DFT results

| Crystal | Case | Theory | Remark | XPS chemical shift of Ru 3d5/2 from the substrate component [eV] | Initial-state contribution to the substrate-referenced ruthenium 3d5/2 binding-energy shift [eV] | Final-state relaxation term in BE(Ru 3d5/2) − BE(substrate Ru 3d5/2) [eV] |
|---|---|---|---|---|---|---|
| bare RuAl(110) | Ru atom (bonded to 7 C, and to 2 Al and 2 Ru of the surface) of intact adsorbed Ru(EtCp)2, coverage 1.00 per nm² | r2SCAN ΔSCF on r2SCAN+rVV10 geometries | its lab check passed, but had no case like this; partly dissociated, with a bond stretched by over 18%; at best metastable, as a reacted form is lower; less sure for a transition metal in a compound | 1.01 | 1.03 | -0.02 |